DFT results

| Crystal | System | Functional | Remark | Se 3d XPS chemical shift relative to the defect-free host [eV] |
|---|---|---|---|---|
| zinc monoselenide | point defect V$_\text{Se}$, charge 0, atom: Se with 4 Zn at 2.38 to 2.48 Å, 4.0 Å from the defect | HSE06 ΔSCF on r2SCAN geometries | such values missed their lab check, which had only other elements | 0.18 |